First-principles data

Q: What does HSE06 hybrid DFT give for IrLa2O6 (P2_1/c)?
A: The calculated minimum direct band gap is 2.02 eV and the calculated band gap with SOC is 1.88 eV.

Q: What does r2SCAN meta-GGA give for AlGa2CaON3 (P3m1)?
A: The calculated minimum direct band gap is 3.04 eV.

Q: What does r2SCANh give for Ga2LiPS2 (Cmc2_1)?
A: The calculated minimum direct band gap is 2.84 eV, the calculated band gap with SOC is 2.84 eV, the mass density is 3.33 g/cm³ and the energy above the lowest-energy combination of other phases is 13 meV per atom.

Task: estimate the HSE06 hybrid DFT result for ordered Mg0.75Cd0.25Sb (P2_1).
Answer: calculated minimum direct band gap 1.38 eV